Computed values

Calculations on (O2)ZrF5 [Cmmm, No. 65] with r2SCAN+rVV10 yield a mean Bader basin volume (Zr) of 9.1 Å³, a mean Bader basin volume (O) of 13.1 Å³ and a mean Bader basin volume (F) of 14.3 Å³.

With r²SCAN, we obtain for ScWC2 [P63/mmc] an electrons per atom (filled shells, Sc 3d) of 1.9, an electrons per atom (filled shells, W 5d) of 4.6, an electrons per atom (filled shells, C 2p) of 3.3 and a band centre from the Fermi level (filled shells, C 2p) of -3.36 eV.

With r2SCAN+rVV10 shifted to the HSE06 gap, we obtain for C6H10N3O11P2Tb [C2/c, No. 15] a refractive index at long wavelengths of 1.64, an electronic permittivity of 2.69, a refractive index at 589 nm of 1.66, a birefringence at long wavelengths of 0.107, a birefringence at 589 nm of 0.116 and a Abbe number of 48.

Calculations on Na3PaV2Te6 [C2/m, No. 12] with r2SCAN+rVV10 yield a formation energy of -0.97 eV/atom.

Calculations on Gd2CoSiI2 [P3m1, No. 156] with r2SCAN+rVV10 yield a plasma frequency of 2.06 eV, a rms Fermi velocity of 3.93 ×10⁵ m/s, a resistivity times mean free path of 49.3 ×10⁻¹⁶ Ω m², a lowest plasma frequency of 0.09 eV, a highest plasma frequency of 2.52 eV and a resistivity times mean free path along best axis of 32.9 ×10⁻¹⁶ Ω m².

Calculations on PrRu2Ge2 [I4/mmm, No. 139] with r²SCAN yield a formation energy of -0.71 eV/atom.

With r2SCAN+U, we obtain for cobalt dioxide (CoO2) [Pnnm, No. 58] an elastic constant (C44) of 156 GPa, an elastic constant (C55) of 143 GPa and an elastic constant (C66) of 213 GPa.

With r²SCAN, we obtain for ScAgAl2 [Pnma, No. 62] a mean Bader charge (Sc) of 1.47 e, a mean Bader charge (Ag) of -1.51 e and a mean Bader charge (Al) of 0.02 e.

With r²SCAN, we obtain for NbNiRhPt [I-4m2, No. 119] a colour CIELAB (L*) of 81, a colour CIELAB (a*) of -2, a colour CIELAB (b*) of -1 and a colour CIELAB (C*) of 2.

Calculations on FePt4 [R-3m, No. 166] with r²SCAN yield a mean interband ε2 from 800 to 2500 nm of 52.

With r²SCAN, we obtain for CrPd6Pt2 [P-1, No. 2] an elastic constant (C24) of 8.9 GPa, an elastic constant (C25) of -3.8 GPa, an elastic constant (C26) of 18.8 GPa, an elastic constant (C34) of -16.7 GPa, an elastic constant (C35) of -6.6 GPa and an elastic constant (C36) of -14.4 GPa.

Calculations on HfZn22 [Fd-3m, No. 227] with r²SCAN yield an electrons per atom (filled shells, Hf 5d) of 4.3, a band centre from the Fermi level (filled shells, Hf 5d) of -2.09 eV, an electrons per atom (filled shells, Zn 3d) of 10 and a band centre from the Fermi level (filled shells, Zn 3d) of -7.99 eV.

With r2SCAN+rVV10, we obtain for CaLa4Te5 [I4/m, No. 87] a quadrupole coupling size (La) of 2.69 MHz and a highest NQR line (La) of 0.530 MHz.

Calculations on Sr3In4Al2 [C2/m] with r²SCAN yield a plasma frequency of 2.57 eV, a rms Fermi velocity of 4.74 ×10⁵ m/s, a resistivity times mean free path of 37.3 ×10⁻¹⁶ Ω m², a lowest plasma frequency of 1.93 eV, a highest plasma frequency of 3.28 eV and a resistivity times mean free path along best axis of 23.2 ×10⁻¹⁶ Ω m².

Calculations on KCdAsCl6 [P312, No. 149] with r2SCAN+rVV10 yield a formation energy of -1.35 eV/atom.

With r2SCAN+U, we obtain for copper niobate (CuNb2O6) [C2, No. 5] an electrons per atom (filled shells, Cu 3d) of 9.1, a band centre from the valence band top (filled shells, Cu 3d) of -3.63 eV, an electrons per atom (filled shells, Nb 4d) of 2.5, a band centre from the valence band top (filled shells, Nb 4d) of -4.24 eV, an electrons per atom (filled shells, O 2p) of 4.9 and a band centre from the valence band top (filled shells, O 2p) of -3.04 eV.